First-principles data

Compound & System & Theory & Remark & Permeation activation energy EP per atom relative to O2 gas in its triplet state [eV] \\
\hline
one oxygen atom introduced into the amorphous WN structure & averaged over structural models, ZPE neglected & r²SCAN & not checked against measurements; one hop may have a higher saddle; an unconverged hop may be higher; leaves out a cell with no converged saddle; for H in metallic glasses such barriers are mostly above the measured ones; a learned potential made the glass & -0.03 \\